1. AlCaCuZn (R3m), point defect V_Zn (q = 0), 32-atom cell: DFT (LDA) electronic density of states near the Fermi level (within about 0.4 eV) 0.431 states/eV per atom
2. Ag3Al2Co3 (Pm): DFT-PBEsol electronic density of states near the Fermi level (within about 0.4 eV) 0.863 states/eV per atom, spin polarization near EF -54.06 %, largest local spin magnetic moment μ_spin 1.622 Bohr magnetons
3. MoSe8TiW2 (Pmm2), point defect Te_Se (next to 1 Ti and 2 W), 1 in 16: r²SCAN+rVV10 (remark: doubtful: the average over energy may be far from the value at the Fermi level itself, and can even change the other way) electronic density of states near the Fermi level (within about 0.4 eV) 0.292 states/eV per atom
4. NO2Zr6 (Pnnm), point defect N_i (q = 0), 36-atom cell: HISS electronic density of states near the Fermi level (within about 0.4 eV) 0.313 states/eV per atom
5. CoFe2Mn2 (I4/mmm), vanadium substituting for Mn, 1 in 10: DFT-r2SCAN (remark: doubtful) electronic density of states near the Fermi level (within about 0.4 eV) 0.493 states/eV per atom, spin polarization near EF 27.31 %, cell spin magnetic moment 47.95 Bohr magnetons, largest local spin magnetic moment μ_spin 3.201 Bohr magnetons
6. AlGa3N2Sb2 (P1), point defect V_Sb (q = 0) (next to 2 Al, 2 Ga and 4 Sb), 32-atom cell: r²SCAN+D3(BJ)-ATM electronic density of states near the Fermi level (within about 0.4 eV) 0.171 states/eV per atom
7. Sr2InAs2 (Cc): DFT-HSE06 electronic density of states near the Fermi level (within about 0.4 eV) 0.205 states/eV per atom
8. Nb4ZnAlC2 (P-6m2), Zr substituting for Nb (site 1 of 2), 1 in 16: r²SCAN+SOC electronic density of states near the Fermi level (within about 0.4 eV) 0.410 states/eV per atom
9. full-Heusler AlCo2Fe, point defect Ru_Co, 6.25% Ru: SCAN+rVV10 electronic density of states near the Fermi level (within about 0.4 eV) 0.315 states/eV per atom, spin polarization near EF 27.43 %, cell spin magnetic moment 39 Bohr magnetons, largest local spin magnetic moment μ_spin 2.904 Bohr magnetons
10. Ag2Ca3Zn (P4/mmm), point defect Sc_Ca (next to 4 Ag and 4 Zn), 1 in 12: N12 electronic density of states near the Fermi level (within about 0.4 eV) 0.690 states/eV per atom
11. FeIn2Mg6Pd5 (P1), close pair: r²SCAN+rVV10 electronic density of states near the Fermi level (within about 0.4 eV) 0.381 states/eV per atom, spin polarization near EF -10.27 %, cell spin magnetic moment 4.396 Bohr magnetons, largest local spin magnetic moment μ_spin 2.670 Bohr magnetons
12. Pd3Pt (I4/mmm): DFT-HSE06 electronic density of states near the Fermi level (within about 0.4 eV) 1.255 states/eV per atom
13. Sc4SeTe4 (C2/m), point defect I_Te (5-fold site), 1 in 12: DFT-PBEsol electronic density of states near the Fermi level (within about 0.4 eV) 0.454 states/eV per atom
14. Cu3SbSe4 (I-42m), point defect Mg_Sb, 1 in 4: DFT-HSE06 electronic density of states near the Fermi level (within about 0.4 eV) 0.342 states/eV per atom
15. Fe4TiZn (F-43m), point defect V_Fe (q = 0), 24-atom cell: r²SCAN+rVV10 (remark: doubtful) electronic density of states near the Fermi level (within about 0.4 eV) 0.695 states/eV per atom, spin polarization near EF -41.59 %, cell spin magnetic moment 28.94 Bohr magnetons, largest local spin magnetic moment μ_spin 2.613 Bohr magnetons
16. MAX-phase CGaV2, point defect Li_Ga, 1 in 8: r²SCAN+rVV10 electronic density of states near the Fermi level (within about 0.4 eV) 0.547 states/eV per atom
17. MgPt2Al (I4/mmm): TASK electronic density of states near the Fermi level (within about 0.4 eV) 0.260 states/eV per atom
18. MoNb14Ta (P4/mmm), point defect V_Nb (q = 0) (site 3 of 5), 32-atom cell: DFT-r2SCAN electronic density of states near the Fermi level (within about 0.4 eV) 1.196 states/eV per atom
19. AsBiPSn4 (P21/m): DFT-r2SCAN electronic density of states near the Fermi level (within about 0.4 eV) 0.346 states/eV per atom, mixing energy relative to Sn4BiP2 and Sn4BiAs2 in the R-3m structure 2.194 meV per atom
20. C2Mo3N3Ta2 (P3m1), point defect Nb_Mo (site 1 of 3), 1 in 12: DFT-HSE06 electronic density of states near the Fermi level (within about 0.4 eV) 0.126 states/eV per atom
21. Ca2Ga2LaZn2 (R-3m), point defect V_Zn (q = 0), 28-atom cell: DFT-PBEsol electronic density of states near the Fermi level (within about 0.4 eV) 0.632 states/eV per atom
22. CGe14Sn (P3m1), point defect V_Sn (q = 0), 64-atom cell: MS2 electronic density of states near the Fermi level (within about 0.4 eV) 0.165 states/eV per atom
23. La6PtSe5 (C2/m): r²SCAN+rVV10 electronic density of states near the Fermi level (within about 0.4 eV) 0.587 states/eV per atom
24. BaCa2PtSr (P4/mmm): DFT-r2SCAN electronic density of states near the Fermi level (within about 0.4 eV) 0.767 states/eV per atom
25. YbAl2 (Fd-3m), neutral O interstitial, 24-atom cell: DFT-r2SCAN (remark: doubtful: the average over energy may be far from the value at the Fermi level itself, and can even change the other way) electronic density of states near the Fermi level (within about 0.4 eV) 2.977 states/eV per atom
26. Ga2Rh2Sr (Cmme): DFT-PBEsol electronic density of states near the Fermi level (within about 0.4 eV) 0.409 states/eV per atom
27. CoCuNiSi (F-43m), point defect Au_Co, 1 in 8: EV93 electronic density of states near the Fermi level (within about 0.4 eV) 0.582 states/eV per atom, spin polarization near EF -6.45 %, largest local spin magnetic moment μ_spin 0.700 Bohr magnetons
28. AgCu2In8Ni (C222), point defect Li_Cu (next to 8 In and 2 Ni), 1 in 6: HISS electronic density of states near the Fermi level (within about 0.4 eV) 0.310 states/eV per atom
29. FeMn3P2 (Pm): DFT-PBEsol (remark: doubtful: it relaxed to a cell whose proportions differ from the given one's by over 8%) electronic density of states near the Fermi level (within about 0.4 eV) 0.849 states/eV per atom, largest local spin magnetic moment μ_spin 2.288 Bohr magnetons
30. F6HgLiRb (P312): DFT-HSE06 electronic density of states near the Fermi level (within about 0.4 eV) 0.563 states/eV per atom
31. C5Ge2Si5Sn2 (R3m): r²SCAN+rVV10 electronic density of states near the Fermi level (within about 0.4 eV) 0.124 states/eV per atom
32. Al4Au2Sc3 (C2/m): optB86b-vdW electronic density of states near the Fermi level (within about 0.4 eV) 0.589 states/eV per atom